When Zr2CN (C2/m) (biaxially strained by +1.2% in the (001) plane) is calculated with PBE, the computed Eg is 0.00 eV. We ran r²SCAN on PdNi2GeSi2 (P4mm) (pressurized to 4 GPa) and found that its D(E) averaged from about 0.4 eV below to about 0.4 eV above EF is 0.270 states/eV per atom. We ran PBEsol on LaSi2NbO8 (I-4m2) (+2.4% biaxial strain in the (100) plane) and found that its elastic strain energy is 17.45 meV/atom and its half-trace of the in-plane stress tensor (compression negative) is 9.691 GPa. When ordered Sc0.5Al0.5N (P4/mmm) (-1% uniaxial deformation along [100]) is calculated with RPBE, the computed Eg is 0.76 eV. When CsAgO (Cmcm) (cell parameters taken from CsAuO) is calculated with PBEsol, the frequency of the lowest Γ-point optical mode (negative values denote imaginary frequencies) is -25.82 cm-1 and the average high-frequency dielectric constant is 3.599. When NbBSi2 (R3m) (biaxially strained by -1.5% in the (0001) plane) is calculated with WC, the D(E) averaged from about 0.2 eV below to about 0.2 eV above EF is 0.385 states/eV per atom and the Fermi velocity averaged over the Fermi surface is 5.549 10⁵ m/s. We ran PBE on a 2D slab of ordered W0.25Mo0.75O3 (both in-plane lattice constants changed by +1%) and found that its hole eff. mass (directional harmonic avg.) is 1.283 m0, its elastic strain energy is -0.004 meV/atom and its average in-plane stress (tensile positive) is 1.290 N/m. We ran r²SCAN on V3Cu3AlO8 (C2/m) and found that its magnetization M is 0.07 μ_B/atom. We ran PBE on TlReS4 (I41/amd) and found that its mean atomic volume is 31.5 Å³ per atom. When AlB3N3P (Pmm2) (pressurized to 3 GPa) is calculated with PBE+D3(BJ), the maximum first-shell bond length around nitrogen is 1.560 Å and the (V − V0)/V0 is -7.065 %. We ran MEAM (force field) on Ti3Ni3Al2 (Pm) and found that its frequency of the lowest Γ-point optical mode (negative values denote imaginary frequencies) is 97.88 cm-1. When Ga5Al3As8 (P3m1) (P3m1 order with 25% unlike pairs) is calculated with PBE, the computed minimum direct band gap is 0.561 eV. When ordered Ga0.8Al0.2As (I-4) ((001) biaxial strain, ε∥ = -2.4%, ε⊥ = 0) is calculated with PET-OMat-S (machine-learned potential), the elastic strain energy is 12.70 meV/atom and the half-trace of the in-plane stress tensor (compression negative) is -3.756 GPa. When Rb2AgMnF6 (Fm-3m) (-1.6% uniaxial deformation along [111]) is calculated with PBEsol, the mean atomic volume is 15.7 Å³ per atom. We ran optB88-vdW on Al2Ga2SbBi3 (Pm) and found that its mean atomic volume is 29.8 Å³ per atom. When a 2D slab of bismuth sulfide (both in-plane lattice constants changed by +2%) is calculated with PBEsol, the electron effective mass is 0.14 m0.